Computed values

Crystal, System, Method, Remark, Number of free carriers per dopant atom in the host bands
2H-phase MoS2 (P63/mmc) with 1% Br-for-S substitution (dopant concentration 3.7×10²⁰ cm⁻³), "layered bulk, q = 0 dopants in a periodic supercell, cell fixed at the host r2SCAN+rVV10 lattice, dopant site m, spin-orbit coupling not included", LAK on r2SCAN+rVV10 geometries, "not checked against measurements; another form is close in energy, and other methods may prefer it; one dopant per cell can't show mixed charge states", 0.00
2H-phase WSe2 (P63/mmc) with 4.17% Os-for-W substitution (dopant concentration 6.7×10²⁰ cm⁻³), "bulk van der Waals crystal, ordered neutral dopants, lattice fixed at undoped-host r2SCAN+rVV10 values, mm2 (C2v) site, without spin-orbit coupling", LAK on r2SCAN+rVV10 geometries, not checked against measurements; one dopant per cell can't show mixed charge states, 0.00
AlN (P63mc) with Tl on 2.78% of the Al sites (1.3×10²¹ cm⁻³), "periodic array of neutral dopants, at the undoped r2SCAN lattice, no spin-orbit coupling", TASK on r2SCAN geometries, not checked against measurements, 0.00
Zn2SnO4 (P4122) with 25% Ti substitution for Sn (3.1×10²¹ cm⁻³), "regularly spaced neutral dopants, constrained to the pristine r2SCAN cell, no SO coupling", r2SCAN, not checked against measurements, 0.00
"heavily carbon-doped AlP (F-43m, 1.5×10²¹ dopant atoms/cm³ on 6.25% of the aluminum sites)", "regularly spaced neutral dopants, constrained to the pristine r2SCAN cell, no SO coupling", LAK on r2SCAN geometries, not checked against measurements; one dopant per cell can't show mixed charge states, 0.00
GaN (P63mc) with Pb on 1.39% of the Ga sites (6.1×10²⁰ cm⁻³), "periodic array of neutral dopants, at the undoped r2SCAN lattice, no spin-orbit coupling", TASK on r2SCAN geometries, not checked against measurements; one dopant per cell can't show mixed charge states, 0.00
2H-phase MoTe2 (P63/mmc) with 4.17% Os-for-Mo substitution (dopant concentration 5.4×10²⁰ cm⁻³), "bulk van der Waals crystal, ordered neutral dopants, lattice fixed at undoped-host r2SCAN+rVV10 values, mm2 (C2v) site, without spin-orbit coupling", HSE06 on r2SCAN+rVV10 geometries, not checked against measurements; one dopant per cell can't show mixed charge states, 0.00
InGaZnO4 (R3m) with Y on 11.1% of the Ga sites (1.4×10²¹ cm⁻³), "crystal with Ga and Zn in separate layers, periodic array of neutral dopants, at the undoped r2SCAN lattice, no spin-orbit coupling", TASK on r2SCAN geometries, not checked against measurements, 0.00